compound, symmetry, system, theory, mean nearest-neighbour distance [Å], z_max − z_min of the slab's atomic positions [Å], minimum interatomic distance [Å]
Hg2SSe (11-20), P3m1, 4.3 Å slab, PBEsol, 2.461, 2.710, 2.422